First-principles data

We ran r2SCAN meta-GGA on SiO2 [Ibam] and found that its lowest q = 0 optical phonon frequency ν_opt (minus sign if imaginary) is -45.39 1/cm.